Computed values

Formula & Case & Functional & Remark & ΔE$_{TS}$ relative to a lone neutral passivated DB and H$_2$O gas [eV] \\
\hline
Si dangling-bond defect of the Si_2O≡Si type near the interface of HfO$_2$ on Si(001) & 0.4 Å into the Si from interface 1, the upper (001) face of Si against HfO2, total charge 0, reaction: Si-H + H2O → Si-OH + H2 & r2SCAN+rVV10 & one path at one site in one model; more than one step, with one saddle converged; not checked against measurements & 1.06 \\